Calculated properties

Si vacancy near the SiO₂/Si(001) interface (model 3), 7.6 Å into the Si from interface 1, at a site bonded to 4 Si | r2SCAN (remark: one site in one model; one charge is only metastable; the same calculation in HSE06 missed its lab check) | thermodynamic transition level ε(+2/+1) relative to the Si valence band maximum: -0.37 eV
H_i in the interfacial region of Si₃N₄ on Si(111), 0.3 Å on the Si side of interface 1, coordinated by 1 N at charge +1 and by 1 Si at charge -1 | TASK (remark: one site in one model; one charge is only metastable; its depth differs with its charge; the same calculation in HSE06 missed its lab check) | thermodynamic transition level ε(+1/0) relative to the Si valence band maximum: 1.22 eV | thermodynamic transition level ε(+1/-1) relative to the Si valence band maximum: 1.21 eV
an O vacancy with added 2 H near the interface of HfO2 on Si(001), 1.1 Å into the amorphous HfO2 from interface 1, the upper (001) face of Si against HfO2 | HISS (remark: one site in one model; a metastable level in HSE06; the same calculation in HSE06 missed its lab check) | thermodynamic transition level ε(+1/0) relative to the Si valence band maximum: 0.28 eV
interstitial C near the interface of HfO2/SiO2 on Si(001) (model 2), 0.1 Å into the amorphous SiO2 from interface 3, the second interface of SiO2 with HfO2, bonded to 2 O + 1 Si at charge +2, bonded to 1 Hf + 1 O + 1 Si at charge -1 | TASK (remark: one site in one model; includes a wider rearrangement of the stack; not converged with the cell's size; the same calculation in HSE06 missed its lab check) | thermodynamic transition level ε(+2/0) relative to the Si valence band maximum: 0.13 eV